DFT results

Compound & Symmetry & Method & Mean distance from Ag to its 2 nearest neighbours [Å] \\
\hline
Ag2BiO3 & Pc, No. 7 & PBEsol & 2.149 \\